## ZnSnO2 (zinc tin oxide) [Imma], under an applied pressure of 4 GPa
DFT-r2SCAN results
cell parameter a: 5.395 Å
b: 5.499 Å
c-axis length: 8.256 Å
crystallographic density Dx: 5.860 g/cc
mean nearest-neighbor separation: 2.045 Å
shortest Sn nearest-neighbour distance: 2.190 Å

## CaH12O6Br2 [P321], [0001] axis strained uniaxially by +0.5%
DFT-PBEsol results
cell parameter a: 7.995 Å
c-axis length: 3.941 Å
crystallographic density Dx: 2.344 g/cc
mean nearest-neighbor separation: 1.183 Å
shortest Ca nearest-neighbour distance: 2.421 Å
distance from Ca to its farthest first-shell neighbor: 2.567 Å
experiment: unstrained CaH12O6Br2 (P321): a = 8.164, c = 4.016 Å (single crystal, X-ray diffraction), density = 2194 kg/m³ (297 K)